wurtzite ZnO (P63mc), Ag on Zn's site next to a vacancy of Zn, in its lowest form at each charge by hybrid DFT (HSE06) (remark: not checked against measurements) -> lowest principal value of the elastic dipole (positive if it expands the crystal) (charge -1, Fermi level at the valence band top) -3.2 eV, middle principal value of the elastic dipole (positive if it expands the crystal) (charge -1, Fermi level at the valence band top) 4.6 eV, highest principal value of the elastic dipole (positive if it expands the crystal) (charge -1, Fermi level at the valence band top) 6.4 eV
cubic Sc$_{2}$O$_{3}$, F-F pair (F$_\text{O}$–F$_\text{O}$), most stable configuration of each charge state by hybrid DFT (HSE06) (remark: not checked against measurements) -> lowest principal value of the elastic dipole (positive if it expands the crystal) (charge 0) 3.5 eV, middle principal value of the elastic dipole (positive if it expands the crystal) (charge 0) 5.1 eV, highest principal value of the elastic dipole (positive if it expands the crystal) (charge 0) 9.5 eV
wurtzite GaN (P63mc), Fe on Ga's site next to a vacancy of Ga, in its lowest form at each charge by DD-r²SCAN (remark: the spin is unsure; not checked against measurements) -> lowest principal value of the elastic dipole (positive if it expands the crystal) (charge 0) 4.1 eV, middle principal value of the elastic dipole (positive if it expands the crystal) (charge 0) 5.0 eV, highest principal value of the elastic dipole (positive if it expands the crystal) (charge 0) 5.9 eV
wurtzite AlN (P6$_{3}$mc, #186), Ca-vacancy pair (Ca$_\text{Al}$–V$_\text{N}$), most stable configuration of each charge state by hybrid DFT (HSE06) (remark: not checked against measurements) -> lowest principal value of the elastic dipole (positive if it expands the crystal) (charge +1, Fermi level at the valence band top) 12.7 eV, middle principal value of the elastic dipole (positive if it expands the crystal) (charge +1, Fermi level at the valence band top) 15.0 eV, highest principal value of the elastic dipole (positive if it expands the crystal) (charge +1, Fermi level at the valence band top) 16.6 eV
baddeleyite-type HfO$_{2}$, Al-Al pair (Al$_\text{Hf}$–Al$_\text{Hf}$), most stable configuration of each charge state by hybrid DFT (HSE06) (remark: not checked against measurements) -> lowest principal value of the elastic dipole (positive if it expands the crystal) (charge -2, Fermi level at the valence band top) -21.0 eV, middle principal value of the elastic dipole (positive if it expands the crystal) (charge -2, Fermi level at the valence band top) -6.4 eV, highest principal value of the elastic dipole (positive if it expands the crystal) (charge -2, Fermi level at the valence band top) -4.3 eV
CaF2 (Fm-3m), Cd on Ca's site next to a vacancy of Ca, in the lowest form on its migration path by DFT (PBEsol) (remark: a rival form or path lies close; not checked against measurements) -> lowest principal value of the elastic dipole (positive if it expands the crystal) (charge -2, Fermi level at the valence band top) 8.8 eV, middle principal value of the elastic dipole (positive if it expands the crystal) (charge -2, Fermi level at the valence band top) 8.9 eV, highest principal value of the elastic dipole (positive if it expands the crystal) (charge -2, Fermi level at the valence band top) 8.9 eV
rutile GeO2 (P42/mnm), vanadium (V, which isn't a vacancy) on Ge's site, in its lowest form at each charge by DD-r²SCAN (remark: the supercell may bias an open shell's anisotropy; not checked against measurements) -> lowest principal value of the elastic dipole (positive if it expands the crystal) (charge -1, Fermi level at the valence band top) 4.6 eV, middle principal value of the elastic dipole (positive if it expands the crystal) (charge -1, Fermi level at the valence band top) 9.8 eV, highest principal value of the elastic dipole (positive if it expands the crystal) (charge -1, Fermi level at the valence band top) 11.4 eV
monoclinic ZrO$_{2}$ (P2$_{1}$/c, #14), Cl-Si pair (Cl$_\text{O}$–Si$_\text{Zr}$), most stable configuration of each charge state by DFT (r2SCAN) (remark: not checked against measurements) -> lowest principal value of the elastic dipole (positive if it expands the crystal) (charge +1, Fermi level at the valence band top) -7.3 eV, middle principal value of the elastic dipole (positive if it expands the crystal) (charge +1, Fermi level at the valence band top) 0.1 eV, highest principal value of the elastic dipole (positive if it expands the crystal) (charge +1, Fermi level at the valence band top) 16.2 eV